Computed values

Within DFT (PBEsol), neutral interstitial O (Oᵢ) in MoN (No. 156) (36-atom host supercell) is found to have a largest displacement of a host atom of 0.400 Å.

Within DFT (PBE), neutral interstitial O (Oᵢ) in hexagonal InN (36-atom host supercell) is found to have a largest displacement of a host atom of 0.552 Å.

Within DFT (PBE), a neutral C interstitial (Cᵢ) in 4H-SiC (32-atom host supercell) is found to have a largest displacement of a host atom of 0.681 Å.

A neutral N interstitial (Nᵢ) in Zr₃CN₂ (No. 164) (24-atom host supercell) was studied in DFT (PBEsol), where its largest displacement of a host atom equals 0.176 Å.

Neutral interstitial H (Hᵢ) in fcc Ir (No. 225) (36-atom host supercell) was studied in DFT (r2SCAN), where its largest displacement of a host atom equals 0.044 Å.

Within DFT (PBE), a neutral Al interstitial (Alᵢ) in ordered Ti₂In₀.₅Al₀.₅N (No. 187) (32-atom host supercell) is found to have a largest displacement of a host atom of 1.686 Å.

A neutral Al interstitial in Al4SiO8 (C2/m) (26-atom cell) was studied in DFT (PBEsol), where its largest displacement of a host atom equals 1.664 Å.

Within DFT (r2SCAN), neutral interstitial Li (Liᵢ) in ordered Mg₀.₂₅Zn₀.₇₅O (No. 221) (32-atom host supercell) is found to have a largest displacement of a host atom of 0.319 Å.

Within DFT (PBEsol), a neutral As interstitial (Asᵢ) in ZrCuSiAs (No. 129) (32-atom host supercell) is found to have a largest displacement of a host atom of 2.092 Å.

Within DFT (PBE), a neutral O vacancy (3-fold site) in M'-YTaO4 (P2/c) (24-atom cell) is found to have a largest displacement of a host atom of 0.210 Å.

A neutral Ga interstitial (Gaᵢ) in Ga₂AlSb₃ (No. 156) (24-atom host supercell) was studied in DFT (PBE), where its largest displacement of a host atom equals 0.163 Å.

Neutral interstitial F (Fᵢ) in 4H-ZnS ((0001)-oriented, in-plane biaxial strain of +2.4%, supercell size 32 atoms) was studied in DFT (PBE), where its largest displacement of a host atom equals 0.186 Å.

Within DFT (PBEsol), neutral interstitial F (Fᵢ) in Cu₂O (No. 224) (24-atom host supercell) is found to have a largest displacement of a host atom of 0.425 Å.

A neutral Sb interstitial in In3GaSb4 (P-43m) (32-atom cell) was studied in DFT (PBE), where its largest displacement of a host atom equals 1.036 Å.

A neutral Te interstitial (Teᵢ) in ordered W₀.₅Mo₀.₅Te₂ (No. 187) (24-atom host supercell) was studied in rev-vdW-DF2, where its largest displacement of a host atom equals 0.424 Å.

Within DFT (r2SCAN), neutral interstitial H (Hᵢ) in RbThCuS₃ (No. 63) (36-atom host supercell) is found to have a largest displacement of a host atom of 0.086 Å.

Within rev-vdW-DF2, neutral interstitial Cu (Cuᵢ) in NbHfTe₄ (No. 187) (24-atom host supercell) is found to have a largest displacement of a host atom of 0.184 Å.

Within r2SCAN+D3(BJ), a neutral Cl interstitial in ZrCl3 (P63/mcm) (24-atom cell) is found to have a largest displacement of a host atom of 0.895 Å.

Within DFT (r2SCAN), neutral interstitial H (Hᵢ) in MgCuAl₂ (No. 63) (32-atom host supercell) is found to have a largest displacement of a host atom of 0.155 Å.

Within DFT (PBEsol), neutral interstitial H (Hᵢ) in LiC (No. 71) ((001)-oriented, in-plane biaxial strain of -1.2%, supercell size 32 atoms) is found to have a largest displacement of a host atom of 0.130 Å.

Neutral interstitial H (Hᵢ) in MgCd₂STe₂ (No. 119) (30-atom host supercell) was studied in DFT (PBE), where its largest displacement of a host atom equals 0.875 Å.

A neutral S interstitial (Sᵢ) in W₂MoS₅Te (No. 8) (27-atom host supercell) was studied in r2SCAN+D3(BJ), where its largest displacement of a host atom equals 1.549 Å.

Within PBE+D3(BJ), a neutral Sn interstitial (Snᵢ) in HfSnS₃Se (No. 156) (24-atom host supercell) is found to have a largest displacement of a host atom of 0.396 Å.

A neutral Be interstitial (Beᵢ) in LaBeSbO (No. 129) (32-atom host supercell) was studied in DFT (PBE), where its largest displacement of a host atom equals 1.050 Å.

Within DFT (PBEsol), a neutral O interstitial in HfGeSi4N8 (I-4) (28-atom cell) is found to have a largest displacement of a host atom of 0.499 Å.

Within DFT (PBE), a neutral Si monovacancy (VSi) in GeSiCSn (No. 160) (28-atom host supercell) is found to have a largest displacement of a host atom of 0.447 Å.

Within DFT (PBE), a neutral O interstitial (Oᵢ) in wurtzite MgO (36-atom host supercell) is found to have a largest displacement of a host atom of 0.743 Å.

A neutral Ge interstitial (Geᵢ) in SnSi₆Ge₇ (No. 8) (42-atom host supercell) was studied in DFT (PBE), where its largest displacement of a host atom equals 1.794 Å.

A neutral Li interstitial in WO3 (Pm-3m) (32-atom cell) was studied in DFT (PBEsol), where its largest displacement of a host atom equals 0.033 Å.

Within DFT (PBEsol), neutral interstitial H (Hᵢ) in ordered In₀.₅Al₀.₅N (No. 156) (36-atom host supercell) is found to have a largest displacement of a host atom of 0.609 Å.

A neutral In interstitial (Inᵢ) in α-CuInSe₂ (32-atom host supercell) was studied in DFT (PBEsol), where its largest displacement of a host atom equals 1.158 Å.

Within DFT (PBEsol), a neutral In interstitial (Inᵢ) in In₆P₃As₂Sb (No. 1) (24-atom host supercell) is found to have a largest displacement of a host atom of 0.329 Å.